Simulation summary

## PSi₃Te₄Y₈ (R-3m, #166), neutral tellurium vacancy (site 2 of 2), 32-atom simulation cell
r2SCAN results
average nearest-neighbor outward relaxation at the defect site: -0.024 Å
maximum change in position of a host atom: 0.050 Å

## AsNi₅Te₂, phosphorus dopant on an arsenic site in a sheet, 1 of 4 replaced
MS-PBEl results
calculated highest occupied to lowest unoccupied eigenvalue gap: 0.000 eV

## ω-Ti, substitutional scandium (14-fold site), 1 of 36 replaced
r2SCAN results
substitutional energy: 0.3 eV

## Al₆Rh₅Ru (Immm, #71), (001) slab, film 12.6 angstroms in thickness
HSE06 results
calculated E_gap: 0.0 eV